Mn2S4Sr (space group Fdd2) by DFT-r2SCAN → rms displacement at 298 K (S, a) 0.100 Å, rms displacement at 298 K (S, b) 0.123 Å, rms displacement at 298 K (S, c) 0.104 Å
Na2CoS2 (space group Ibam) by DFT-r2SCAN → rms displacement at 298 K (Na, a) 0.151 Å, rms displacement at 298 K (Na, b) 0.142 Å, rms displacement at 298 K (Na, c) 0.164 Å, rms displacement at 298 K (Co, a) 0.111 Å, rms displacement at 298 K (Co, b) 0.121 Å, rms displacement at 298 K (Co, c) 0.104 Å
As2KPa (space group R-3m) by r2SCAN+rVV10 → rms displacement at 298 K (K, c) 0.117 Å, rms displacement at 298 K (K, perpendicular to c) 0.136 Å, rms displacement at 298 K (Pa, c) 0.100 Å, rms displacement at 298 K (Pa, perpendicular to c) 0.073 Å, rms displacement at 298 K (As, c) 0.101 Å, rms displacement at 298 K (As, perpendicular to c) 0.091 Å
CuO2Se2Sr2Zn (space group P3m1) by DFT-r2SCAN → rms displacement at 298 K (Sr, c) 0.119 Å, rms displacement at 298 K (Sr, perpendicular to c) 0.092 Å, rms displacement at 298 K (Cu, c) 0.106 Å, rms displacement at 298 K (Cu, perpendicular to c) 0.118 Å, rms displacement at 298 K (Zn, c) 0.103 Å, rms displacement at 298 K (Zn, perpendicular to c) 0.110 Å
ClCuHgSe (space group Pbam) by DFT-r2SCAN → rms displacement at 298 K (Se, a) 0.136 Å, rms displacement at 298 K (Se, b) 0.130 Å, rms displacement at 298 K (Se, c) 0.130 Å, rms displacement at 298 K (Cl, a) 0.181 Å, rms displacement at 298 K (Cl, b) 0.147 Å, rms displacement at 298 K (Cl, c) 0.157 Å
H8Mg2Na2Ru (space group Pbam) by DFT-r2SCAN → rms displacement at 298 K (Ru, a) 0.086 Å, rms displacement at 298 K (Ru, b) 0.082 Å, rms displacement at 298 K (Ru, c) 0.067 Å, rms displacement at 298 K (H, a) 0.176 Å, rms displacement at 298 K (H, b) 0.176 Å, rms displacement at 298 K (H, c) 0.175 Å
La4Cu6MnS10 (space group P-1) by DFT-r2SCAN → rms displacement at 298 K (Mn, a) 0.162 Å, rms displacement at 298 K (Mn, b) 0.137 Å, rms displacement at 298 K (Mn, c) 0.109 Å, rms displacement at 298 K (S, a) 0.094 Å, rms displacement at 298 K (S, b) 0.088 Å, rms displacement at 298 K (S, c) 0.088 Å
Cl2O3SiSr2 (space group I4/m) by DFT-r2SCAN → rms displacement at 298 K (Cl, c) 0.186 Å, rms displacement at 298 K (Cl, perpendicular to c) 0.135 Å